Computed values

chalcopyrite BCuSe₂ (space group I4̄2d) was studied in HSE (remark: doubtful: it includes the strain energy of another functional's geometry), where its energy of formation equals -0.24 eV/atom.

Sc2Au3In2 (space group R-3m) was studied in r²SCAN, where its energy of formation equals -0.61 eV/atom.

GeIr₂La₂Si (space group P4mm) was studied in r²SCAN, where its energy of formation equals -0.94 eV/atom.

Within GGA-PBEsol, C₂GeSi₇ (space group Imm2) is found to have an energy of formation of 0.29 eV/atom.

Within PET-OMat-S (machine-learned potential), Sc3Ru2Au (space group Cmmm) is found to have an energy of formation of -0.66 eV/atom.

BLaPt₃ (space group P4mm) was studied in r²SCAN, where its energy of formation equals -0.98 eV/atom.

Within GGA-PBEsol, B₂BaO₆Y (space group R3̄) is found to have an energy of formation of -2.77 eV/atom.

Within PET-OMat-S (machine-learned potential), InAl3AsBi3 (space group Amm2) is found to have an energy of formation of 0.00 eV/atom.

Within HSE, AlBr₃Cs₂F₃Na (space group Fmm2) (remark: doubtful: it includes the strain energy of another functional's geometry) is found to have an energy of formation of -2.46 eV/atom.

CdS₂Sn (space group C2/m) was studied in HSE, where its energy of formation equals -0.49 eV/atom.

Ca₂CdO₃ (space group Immm) was studied in MACE-MPA-0 (machine-learned potential), where its energy of formation equals -2.21 eV/atom.

GeSi (space group Pmma) was studied in GGA-PBEsol, where its energy of formation equals 0.01 eV/atom.

MoVC (space group Cmmm) was studied in GGA-PBEsol, where its energy of formation equals -0.30 eV/atom.

Within r²SCAN+D3(BJ)-ATM, CaIInO₂ (space group C2/m) is found to have an energy of formation of -2.23 eV/atom.

CdFe₉Zn₂ (space group Cmmm) was studied in TM (remark: doubtful: it includes the strain energy of another functional's geometry), where its energy of formation equals 0.17 eV/atom.

BiS₂Te (space group C2) was studied in r²SCAN+D3(BJ), where its energy of formation equals -0.23 eV/atom.